DFT results

formula, symmetry, case, functional, result
GaAs, "F-43m, no. 216", "As-site Te in the core of the 30° As-core Shockley partial, Burgers vector 1/6⟨112⟩, line along ⟨110⟩, glide plane (111), core structure: glide set, with its core atoms paired along the line, one defect per 16.0 Å of line", r2SCAN meta-GGA, "nearest-neighbor distance of Te in bulk, q = +1 2.68 Å; Lowdin charge of Te, bulk defect in charge state +1 0.30 e"
Si, "Fd-3m, no. 227", "Te_Si at the extrinsic Frank partial, Burgers vector 1/3⟨111⟩, line along ⟨110⟩, fault plane (111), core structure: 5/7 ring, with every atom fourfold, one defect per 15.4 Å of line", r2SCAN meta-GGA, "shortest bond length of Te at the dislocation core in the +1 charge state 2.63 Å; q_Löwdin(Te) at the dislocation core, defect charge q = +1 0.29 e; Hirshfeld moment on the Te atom at the dislocation core (q = +1) 0.06 μB; distance from the dislocation core center to the most stable site, q = +1 3.6 Å; excess Voronoi volume of its most stable site in the clean dislocation core, for charge state +1 10.2 %"